4H-SiC (P6₃mc, No. 186), Hg_Si, 4H polytype, charge -1, spin 1/2, on the hexagonal site of Si, about C1 symmetry, nucleus: Si with 4 C at 1.85 to 1.90 Å, 5.01 Å from the atom with the most spin
functional: r²SCAN on HSE06 geometries
remark: rough, as it's sensitive to the k-mesh; the isotropic part lacks core polarization
isotropic ²⁹Si hyperfine coupling a: 13.3 MHz
axial ²⁹Si hyperfine coupling b (A∥ = a + 2b): -1.39 MHz

wurtzite AlN (P63mc), Si on Al's site next to interstitial N, charge +1, spin 1/2, about Cs symmetry, nucleus: Si with 4 N at 1.70 to 1.76 Å, part of the defect, 1.7 Å from the atom with the most spin
functional: PBEsol on HSE06 geometries
remark: the isotropic part lacks core polarization
isotropic ²⁹Si hyperfine coupling a: 15.7 MHz
axial ²⁹Si hyperfine coupling b (A∥ = a + 2b): 0.88 MHz

diamond cubic Si, Niᵢ-Zn_Si, charge -1, spin 1/2, about Cs symmetry, nucleus: Si with 1 Ni at 2.32 Å, 3 Si at 2.33 to 2.36 Å and 1 Zn at 2.52 Å, 2.32 Å from the atom with the most spin, mean of 2 alike
functional: r²SCAN on HSE06 geometries
remark: the isotropic part lacks core polarization
isotropic ²⁹Si hyperfine coupling a: -39.9 MHz
axial ²⁹Si hyperfine coupling b (A∥ = a + 2b): -16.9 MHz

quartz (SiO₂) (P3₂21, No. 154), Zr_Si-B_Si, charge 0, spin 1/2, about C1 symmetry, nucleus: Si with 4 O at 1.60 to 1.61 Å, 4.3 Å from the atom with the most spin
functional: HSE
remark: the isotropic part lacks core polarization
isotropic ²⁹Si hyperfine coupling a: -1.23 MHz
axial ²⁹Si hyperfine coupling b (A∥ = a + 2b): -0.21 MHz